{"formula": "copper metagermanate", "sg": "C2/m", "case": "2D sheet, 2 layers", "xc": "r²SCAN+D3(BJ)", "remark": "not the ground state", "highest spin moment of any atom [μB]": 0.690}